LAK + Boltzmann transport predicts that CsCl-type NiAl(110) with one adsorbed H atom per cell (93 Å² surface cell) (remark: the same calculation in r2SCAN missed its lab check on pure metals) has a fraction of drift momentum lost in surface scattering, 1 - p (0 if specular) of 0.333, a surface-scattering contribution to the resistivity–thickness product per surface, thick-film limit, averaged over current directions of 4.63 μΩ cm nm, a Δρ·d per surface, thick-film limit, I ∥ [001] of 3.70 μΩ cm nm, a Δρ·d per surface, thick-film limit, I ∥ [1-10] of 5.56 μΩ cm nm, an effective diffuse-scattering area per defect of 9.9 Å² and an increase in ρt over the clean surface, normalized to 1 defect per nm² of 1.38 μΩ cm nm.
PBEsol + Boltzmann transport predicts that Si-terminated fluorite CoSi2(111) with one surface Si vacancy per cell (cut with its top layer 0.77 Å above the next (Co) layer, 147 Å² surface cell) (remark: the same calculation in r2SCAN missed its lab check on pure metals) has a fraction of drift momentum lost in surface scattering, 1 - p (0 if specular) of 0.728, a (ρ − ρ_bulk)·d per surface of a thick film of 13.53 μΩ cm nm, an effective diffuse-scattering area per defect of 57.8 Å² and an increase in ρt over the clean surface, normalized to 1 defect per nm² of 10.75 μΩ cm nm.
r2SCAN + Boltzmann transport gives Si-terminated fluorite NiSi2(111) roughened by 0.75 monolayer of its own atoms on random lattice sites (mean of 2 samples, cut with its top layer 0.78 Å above the next (Ni) layer, 151 Å² surface cell) (remark: this method missed its lab check on pure metals) a fraction of drift momentum lost in surface scattering, 1 - p (0 if specular) of 0.726 and a (ρ − ρ_bulk)·d per surface of a thick film of 22.00 μΩ cm nm.
LAK + Boltzmann transport predicts that annealed fcc Cu(111) surface with 4.5 randomly deposited Cl atoms per nm² (mean of 2 samples, 89 Å² surface cell) (remark: the same calculation in r2SCAN missed its lab check) has a fraction of drift momentum lost in surface scattering, 1 - p (0 if specular) of 0.584 and a (ρ − ρ_bulk)·d per surface of a thick film of 6.86 μΩ cm nm.
PBEsol + Boltzmann transport gives annealed fcc Rh(100) surface with 7.8 randomly deposited H atoms per nm² (mean of 2 samples, 116 Å² surface cell) (remark: the same calculation in r2SCAN missed its lab check) a fraction of drift momentum lost in surface scattering, 1 - p (0 if specular) of 0.459 and a (ρ − ρ_bulk)·d per surface of a thick film of 3.08 μΩ cm nm.
r2SCAN + Boltzmann transport gives hcp Ru(0001) with 14.8 O atoms per nm², deposited at random and annealed (mean of 2 samples, 101 Å² surface cell) (remark: this method missed its lab check) a fraction of drift momentum lost in surface scattering, 1 - p (0 if specular) of 0.519 and a (ρ − ρ_bulk)·d per surface of a thick film of 3.71 μΩ cm nm.
PBEsol + SOC + Boltzmann transport gives fcc Ir(100) roughened by a two-layer-high mound of about one monolayer of its own atoms (118 Å² surface cell) (remark: the same calculation in r2SCAN missed its lab check) a fraction of drift momentum lost in surface scattering, 1 - p (0 if specular) of 0.874 and a (ρ − ρ_bulk)·d per surface of a thick film of 6.72 μΩ cm nm.
r2SCAN + Boltzmann transport predicts that Nb-terminated A15 Nb3Al(110) with a flat, clean surface (cut with its top layer 0.92 Å above the next (Al) layer, primitive surface cell) (remark: this method missed its lab check on pure metals) has a fraction of drift momentum lost in surface scattering, 1 - p (0 if specular) of 0.566, a surface-scattering contribution to the resistivity–thickness product per surface, thick-film limit, averaged over current directions of 8.24 μΩ cm nm, a Δρ·d per surface, thick-film limit, I ∥ [001] of 6.37 μΩ cm nm, a Δρ·d per surface, thick-film limit, I ∥ [1-10] of 10.13 μΩ cm nm, a 1 - p, unrelaxed (0 for a specular surface) of 0.574 and an excess resistivity × film thickness per surface, thick-film limit, assuming completely diffuse surface scattering of 14.56 μΩ cm nm.